First-principles data

dissociative electron attachment to gas-phase SiClBr yielding Cl⁻ and SiBr by CCSD(T)//ωB97X-D3(BJ) (remark: not checked against measurements) => thermochemical threshold energy at 0 K 0.82 eV
negative-ion formation pathway Ru(NH<sub>2</sub>) + e⁻ → NH<sub>2</sub>⁻ + Ru in the gas phase by B2GP-PLYP-D3(BJ)//ωB97X-D3(BJ) (remark: not checked against measurements; an atom's spin-orbit lowering may be too small) => thermochemical threshold energy at 0 K 2.00 eV